Calculated properties

[r2SCAN meta-GGA] Be2Pr2GeO7 [P-421m], (100) surface, 3.8 Å film (remark: not the ground state): largest spin moment on one atom = 1.869 μB
[DFT-LDA] Sc2AsSe [P4/mmm, no. 123], neutral antisite As on the Sc sublattice (next to 4 As and 2 Se), 32-atom cell, from the pure elements (remark: doubtful: it includes the strain energy of another functional's geometry): defect formation energy = 4.39 eV
[HSE06 hybrid DFT] AlCo2Si2 [P-3m1, no. 164], substitutional Ga impurity at the Co site, 1 in 12 (remark: doubtful: it includes the strain energy of another functional's geometry): substitution energy = 1.73 eV
[AM05] ZnFe3C [Pm-3m, no. 221], substitutional Au impurity at the Zn site, 1 in 8: density of states within about 0.4 eV of the Fermi level = 0.975 states/eV per atom, spin polarisation near the Fermi level = -48.65 %, largest spin moment on one atom = 1.653 μB
[EAM (force field)] Al2Co3Ti2 [R3m, no. 160] (remark: doubtful: it relaxed to a cell whose proportions differ from the given one's by over 8%): elastic constant C44 = 41.71 GPa, Poisson's ratio (Hill average) = 0.322, longitudinal speed of sound in a polycrystal = 5.737 km/s, transverse speed of sound in a polycrystal = 2.939 km/s, elastic Debye temperature = 401.7 K
[DFT (PBEsol)] Cr5Ti3 [Im-3m, no. 229]: energy of formation = 0.09 eV/atom
[vdW-DF3-opt1] YOs2Si2 [I4/mmm], (100) surface, 4.1 Å film (remark: doubtful: it includes the strain energy of another functional's geometry): surface energy = 2.53 J/m2
[DFT (PBEsol)] Ni2PtCo3Fe4 (010) [Amm2, no. 38], 5.4 Å film: net moment = 1.81 μB/atom
[DFT (PBEsol)] Mo2WSe2Te4 [P-6m2, no. 187], substitutional vanadium impurity at the W site, 1 in 4 (remark: doubtful: it includes the strain energy of another functional's geometry): substitution energy = -0.63 eV
[r2SCAN meta-GGA] In5P2AsSb2 [Cm, no. 8], neutral In vacancy defect (next to 2 As and 2 P), 30-atom cell, from the pure elements (remark: doubtful): defect formation energy = 3.98 eV
[r2SCAN+SOC] InHf4Te8 [R-3m, no. 166]: density of states within about 0.4 eV of the Fermi level = 0.357 states/eV per atom
[DFT-LDA] Li2PbGeS3Se [Cm], (010) surface, 13.8 Å film (remark: doubtful: it includes the strain energy of another functional's geometry): surface energy = 0.54 J/m2
[DFT (PBEsol)] BiInAu (11-20) [P6_3mc, no. 186], 4.5 Å film: density of states within about 0.2 eV of the Fermi level = 0.720 states/eV per atom
[DFT-LDA] Ag2CuSiS4 [I-4], neutral Cu-on-Si antisite, 32-atom cell (remark: doubtful: the average over energy may be far from the value at the Fermi level itself, and can even change the other way): density of states within about 0.4 eV of the Fermi level = 0.575 states/eV per atom
[DFT (PBEsol)] ilmenite-type TiZnO3 [R-3, no. 148], substitutional vanadium impurity at the Zn site, 25% V: net spin moment of the cell = 3 μB, largest spin moment on one atom = 1.790 μB
[HSE06 hybrid DFT] SrNiCu2 [R3m], neutral Sr vacancy, 32-atom cell: density of states within about 0.4 eV of the Fermi level = 0.330 states/eV per atom